Calculated properties

gaseous V(OH) (name: hydroxovanadium) was studied in ωB97X-D3(BJ), where its ZPE equals 0.318 eV. gaseous HfF4(NMe3) (name: tetrafluoro(trimethylamine)hafnium) was studied in ωB97X-D3(BJ), where its ZPE equals 3.601 eV. gaseous ZnEt2(PMe3)⁺ (doublet, cation of: diethyl(trimethylphosphine)zinc) was studied in ωB97X-D3(BJ), where its ZPE equals 6.621 eV. gaseous Mo(NtBu)2Cl2 (name: bis(tert-butylimido)dichloromolybdenum) was studied in ωB97X-D3(BJ), where its ZPE equals 7.031 eV. gaseous ZrCl(NH2)2 (name: diamidochlorozirconium) was studied in ωB97X-D3(BJ), where its ZPE equals 1.354 eV, its minimum harmonic frequency ω_min equals 74 cm-1 and its highest harmonic vibrational frequency equals 3644 cm-1. gaseous HfF4(CO) (name: carbonyltetrafluorohafnium) was studied in ωB97X-D3(BJ), where its ZPE equals 0.403 eV, its minimum harmonic frequency ω_min equals 58 cm-1 and its highest harmonic vibrational frequency equals 2305 cm-1. gaseous Ti(C5Me5)(OMe) (name: methoxo(pentamethylcyclopentadienyl)titanium) was studied in ωB97X-D3(BJ), where its ZPE equals 7.191 eV. Within ωB97X-D3(BJ), gaseous CoCl2Br (name: bromodichlorocobalt) is found to have a ZPE of 0.093 eV.